Computed values

| Formula | Space group | System | Method | Remark | Result | measured |
|---|---|---|---|---|---|---|
| C1 Hf1 N2 Ti2 | I4/mmm | vanadium at the Ti position, 1 in every 10 substituted | PW91 | doubtful: it includes the strain energy of another functional's geometry | substitutional energy 1.5 eV | - |
| Gd1 Y5 | Amm2 | - | GGA-PBEsol | - | E_f 0.0 eV/atom | - |
| CdI2-type HfS₂ | - | free-standing 2D crystal, 1L | PBE+D3(BJ) | - | cleavage energy 0.4 J/m² | - |
| NbWMo | Fmm2 | (010) surface, 11.3 Å film | r²SCAN | - | WF 4.6 eV | - |
| CaF2-type NiSi₂ | - | (111) facet, 15.7 Å thin film | DFT-LDA | - | WF 4.8 eV | NiSi2 (Fm-3m): work function = 5.03 eV |
| YAgTe2 | P-421m | (100) surface, 10.4 Å film | r²SCAN | - | conduction band minimum below the vacuum level 4.6 eV | - |
| TiIn | P-6m2 | - | GGA-PBEsol | - | electronic density of states near the Fermi level (within about 0.2 eV) 1.309 states/eV per atom; ⟨v_F⟩ 2.645 10⁵ m/s; spin polarisation in the vicinity of the Fermi level -29.28 %; maximum spin magnetic moment on a single atom 0.314 Bohr magnetons | - |
| Cs1 O8 P2 Sb1 | P3̄ | neutral missing O atom (v_O) (4-fold site), 36-atom supercell | r²SCAN | - | average outward displacement of the defect's nearest neighbors -0.117 Å; greatest distance moved by any host atom 0.117 Å | - |
| Al1 La1 Te3 | I4̄m2 | (100) facet, 8.8 Å thin film | PBE+D3(BJ) | - | conduction band minimum below the vacuum level 5.1 eV | - |
| Sb2Te3 | Pnma | sheet, 1 layer | HSE06@PBE | - | conduction band minimum below the vacuum level 3.8 eV | - |
| Mg3Zn3S5Se | P3m1 | neutral Se-on-S antisite (site 5 of 5), 36-atom cell, from the pure elements | GGA-PBE | - | formation energy E_f 0.2 eV | - |
| Ta2WRu | P4/mmm | (110) surface, 11.2 Å film | GGA-PBEsol | - | WF 4.8 eV | - |
| ordered Ga₀.₅Al₀.₅N | P3m1 | O at the N position (O_N) (next to 3 Al and 1 Ga), 1 in every 18 substituted | AM05 | doubtful: it includes the strain energy of another functional's geometry | substitutional energy -0.1 eV | - |
| HfZr2TiS8 | C222 | - | MACE-MPA-0+D3(BJ) (machine-learned potential) | - | volume 22 A^3/atom | - |
| NbSSe | P63mc | sheet, 2 layers | r²SCAN | - | Fermi-level density of states 0.955 states/eV per atom | - |
| Bi1 Sb1 Te3 | C2/m | free-standing 2D crystal, 1L | r2SCAN+rVV10 | - | ionization potential (IP) 5.3 eV | - |
| InAl2P3 | Pmm2 | neutral Al vacancy (site 3 of 3), 24-atom cell, from the pure elements | LAK | doubtful: it includes the strain energy of another functional's geometry | formation energy E_f 5.5 eV | - |
| As2 Co2 Sr1 | I4/mmm | - | vdW-DF-cx | - | electronic density of states near the Fermi level (within about 0.2 eV) 0.719 states/eV per atom; spin polarisation in the vicinity of the Fermi level 23.50 %; maximum spin magnetic moment on a single atom 0.454 Bohr magnetons | - |
| Al1 Ga1 In1 P3 | P3m1 | (112̄0) facet, 8.0 Å thin film | GGA-PBE | - | surface energy per unit area 0.7 J/m² | - |
| Bi2 Fe1 La1 O6 | R3 | - | PET-OMat-S (machine-learned potential) | - | maximum zone-centre vibrational frequency of the computational cell 554.4 cm⁻¹; mixing energy relative to BiFeO₃ and BiLaO₃ in the R3c structure 53.89 meV per atom | - |
| Li2VAlO4 | Pmmn | (100) surface, 4.0 Å film | GGA-PBEsol | - | mean NN distance 1.854 Å; distance between the top and bottom atomic planes of the slab 2.345 Å; shortest nearest-neighbor distance 1.794 Å | - |
| Ti2 W3 | C2/m | (100) facet, 12.9 Å thin film | GGA-PBEsol | - | mean NN distance 2.616 Å; distance between the top and bottom atomic planes of the slab 11.22 Å; shortest nearest-neighbor distance 2.495 Å | - |
| WMoS2Se2 | Pm | sheet, 1 layer | PBE+D3(BJ) | - | cleavage energy 0.6 J/m² | - |
| K1 Li1 Te1 | P4/nmm | neutral Li on the Te site (Li_Te), +1.5% biaxial (001) strain, 24-atom supercell, elemental reference states | AM05 | doubtful: it includes the strain energy of another functional's geometry | formation energy E_f 4.7 eV | - |
| Nb2 Sc1 Se12 Y1 | - | free-standing 2D crystal | PET-OMat-S (machine-learned potential) | - | mixing enthalpy ΔH_mix with respect to YNbSe₆ and ScNbSe₆ in the same 2D structure 1.132 meV per atom | - |
| Cu1 O3 Sr2 | Immm | (001) facet, 19.1 Å thin film | PBE+D3 | doubtful | electronic density of states near the Fermi level (within about 0.2 eV) 0.119 states/eV per atom | - |
| O4 Ta1 Ti1 | Cmmm | (010) facet, 13.5 Å thin film | GGA-PBEsol | - | surface energy per unit area 0.6 J/m² | - |
| C2 Ta1 V1 | P4/mmm | (110) facet, 4.3 Å thin film | GGA-PBEsol | - | WF 3.7 eV | - |
| ordered BaZr₀.₅Ti₀.₅O₃ | Fm3̄m | neutral missing Ti atom (v_Ti), 40-atom supercell | r²SCAN | doubtful: the moment doesn't fit the electron count, so bands are partly filled on this k-mesh | total spin magnetic moment of the cell 3.336 Bohr magnetons; maximum spin magnetic moment on a single atom 0.436 Bohr magnetons | - |
| As2 In3 Sb1 | I4̄m2 | Sn at the Sb position (Sn_Sb), 1 in every 5 substituted | r2SCAN+D3(BJ) | - | calculated highest occupied to lowest unoccupied eigenvalue gap 0.000 eV | - |
| MgCuSn | F-43m | (110) surface, 4.4 Å film | DFT-LDA | doubtful: it includes the strain energy of another functional's geometry | surface energy per unit area 1.0 J/m² | - |
| LiFeP | P4/nmm | - | GGA-PBE | - | electronic density of states near the Fermi level (within about 0.2 eV) 0.513 states/eV per atom | - |